Simulation summary

clean GaAs(110), neutral O atom on As's site, 1.35 nm² cell / HSE06-D3(BJ)//r²SCAN+rVV10 (remark: r2SCAN+rVV10 missed its lab check; includes a rearrangement of the surface) / segregation energy from the sixth atomic layer to the top atomic layer (negative if favourable): -1.37 eV / segregation energy from the sixth atomic layer to the third atomic layer (negative if favourable): -0.02 eV / segregation energy from the sixth atomic layer to the fourth atomic layer (negative if favourable): -0.12 eV
bare GaAs (110) slab subjected to +3.0% in-plane strain, neutral Si atom on Ga's site, 1.44 nm² supercell / r²SCAN+rVV10 (remark: this method missed its lab check) / segregation energy from the sixth atomic layer to the top atomic layer (negative if favourable): -0.75 eV / segregation energy from the sixth atomic layer to the second atomic layer (negative if favourable): -0.42 eV / segregation energy from the sixth atomic layer to the fourth atomic layer (negative if favourable): -0.15 eV